PBE0-D3(BJ) run on gas-phase reaction AsH2 → AsH + H finished: d_reactant(As-H), leaving ligand = 1.523 Å, total Wiberg-Mayer bond order to the leaving ligand = 1.00, relaxed force constant (1/compliance constant) of the scissile bond = 280 N/m, net charge on the dissociating ligand in the undissociated reactant from Bader analysis = -0.27 e, vertical electronic dissociation energy (unrelaxed fragments) = 299 kJ/mol